Simulation summary

Task: estimate the TM result for CsSbN (C2/m).
Answer: N(E) within ~0.4 eV of EF 0.601 states/eV per atom

Q: What does hybrid DFT (HSE06) give for TaO (Fm-3m)?
A: The N(E) within ~0.4 eV of EF is 0.501 states/eV per atom.

Task: estimate the DFT (r2SCAN) result for Sr3CaPt6Cu2 (R3m).
Answer: N(E) within ~0.4 eV of EF 0.434 states/eV per atom, maximum zone-centre phonon frequency ω_max of the modelled cell 211.9 cm-1 and E_mix (ref. Ca₂Pt₃Cu and Sr₂Pt₃Cu, both R3̄m) 4.769 meV atom⁻¹

Task: estimate the HSE03 result for monoclinic CNb₂SeTe (Cm).
Answer: N(E) within ~0.4 eV of EF 0.197 states/eV per atom

Task: estimate the BLYP result for orthorhombic Al₃Mo₃Nb₂TaTi₃ (Cmm2).
Answer: N(E) within ~0.4 eV of EF 0.624 states/eV per atom

Q: What does vdW-DF2 give for W2O3 (R-3c)?
A: The N(E) within ~0.4 eV of EF is 0.114 states/eV per atom.

Q: What does hybrid DFT (HSE06) give for monoclinic ordered Ni₅Sn₀.₅Si₀.₅ (C2/m) (remark: doubtful: the cell isn't fully relaxed)?
A: The N(E) within ~0.4 eV of EF is 0.308 states/eV per atom, the spin polarization around the Fermi energy is -8.60 % and the largest local spin magnetic moment μ_spin is 0.776 μB.

Task: estimate the DFT (LDA) result for D019 Ir₃W.
Answer: N(E) within ~0.4 eV of EF 0.565 states/eV per atom